When a 2D slab of monoclinic HfSnS$_2$Se$_2$ (space group C2/m) (1-layer) is calculated with PBE+D3(BJ), the average nearest-neighbor distance is 2.609 Å, the thickness d from the bottommost to the topmost atom is 3.289 Å, the cell parameter a is 3.672 Å and the unit-cell parameter b is 6.491 Å.